Within OFR2, W2Mo4NbCrC8 (Cm) (remark: doubtful: it includes the strain energy of another functional's geometry) is found to have an enthalpy of mixing ΔH_mix from the Imm2 end members WMo2CrC4 and WMo2NbC4 of 3.943 meV atom⁻¹.